Computed values

Task: estimate the rev-vdW-DF2 result for BCl<sub>3</sub> adsorbate on the clean (111) surface of rhodium (molecular adsorbate, areal density 1.01 nm⁻²) (remark: at best metastable, as a reacted form is lower in r2SCAN+rVV10).
Answer: shortest bond from adsorbate B to surface Rh 2.04 Å